{"formula": "LiBaAlSb2", "sg": "I-4m2", "xc": "GGA-PBEsol", "bulk modulus [GPa]": 41}
{"formula": "Cs3RbSe2", "sg": "P-4m2", "xc": "PET-MAD-S 1.6 (machine-learned potential)", "bulk modulus [GPa]": 13}
{"formula": "PdNi2In", "sg": "P4/mmm", "xc": "GGA-PBEsol", "bulk modulus [GPa]": 174}
{"formula": "MgSc2CSb", "sg": "P4/mmm", "xc": "HSE", "bulk modulus [GPa]": 100}
{"formula": "RuTe2", "sg": "Pa-3", "case": "at 2 GPa", "xc": "r²SCAN", "bulk modulus [GPa]": 131}
{"formula": "Y2CuIn", "sg": "P4/mmm", "xc": "GGA-PBEsol", "bulk modulus [GPa]": 70}
{"formula": "Ba2N2Te", "sg": "C2/m", "xc": "HISS", "bulk modulus [GPa]": 42}
{"formula": "Y3Au2In", "sg": "P4/mmm", "xc": "HSE", "bulk modulus [GPa]": 76}
{"formula": "Sc2NS", "sg": "R3m", "xc": "PET-OMat-S (machine-learned potential)", "bulk modulus [GPa]": 132}
{"formula": "Ta2MoB4", "sg": "Immm", "xc": "SevenNet-l3i5 (machine-learned potential)", "bulk modulus [GPa]": 272}
{"formula": "ordered Cs0.25K0.75H", "sg": "I4/mmm", "xc": "GGA-PBEsol", "bulk modulus [GPa]": 13}
{"formula": "CdSc4P4S", "sg": "R3m", "xc": "GGA-PBEsol", "bulk modulus [GPa]": 65}
{"formula": "ZrTiCSe", "sg": "R3m", "xc": "PET-OMat-S (machine-learned potential)", "bulk modulus [GPa]": 154}
{"formula": "Be3Zn3SeTe5", "sg": "P3m1", "xc": "PET-MAD-S 1.6 (machine-learned potential)", "bulk modulus [GPa]": 52}
{"formula": "MgPbSSe", "sg": "C2/m", "xc": "PET-OMAD-S+D3(BJ) (machine-learned potential)", "bulk modulus [GPa]": 64}
{"formula": "Ti2Ru4AgAl3", "sg": "P4mm", "xc": "PET-OMat-S (machine-learned potential)", "bulk modulus [GPa]": 156}
{"formula": "CuGe2As3", "sg": "Cc", "xc": "PET-MAD-S 1.6 (machine-learned potential)", "bulk modulus [GPa]": 65}
{"formula": "Cr2Ru5Ir", "sg": "I4/mmm", "xc": "PET-OMat-S (machine-learned potential)", "remark": "not the ground state", "bulk modulus [GPa]": 259}
{"formula": "GaAl2P2Sb", "sg": "Imm2", "xc": "PET-OMAD-S+D3(BJ) (machine-learned potential)", "bulk modulus [GPa]": 73}
{"formula": "Zr2AgZn", "sg": "P4/mmm", "xc": "GGA-PBEsol", "bulk modulus [GPa]": 113}
{"formula": "Cd7S2Se3Te2", "sg": "R3m", "xc": "GGA-PBEsol", "bulk modulus [GPa]": 50}
{"formula": "RbAlPH", "sg": "P6_3mc", "xc": "PET-OMat-S (machine-learned potential)", "bulk modulus [GPa]": 35}
{"formula": "SrLi2PtPb", "sg": "I4mm", "xc": "HSE", "bulk modulus [GPa]": 36}
{"formula": "MgCd2Zn2O5", "sg": "R3m", "xc": "PET-MAD-S 1.6 (machine-learned potential)", "bulk modulus [GPa]": 121}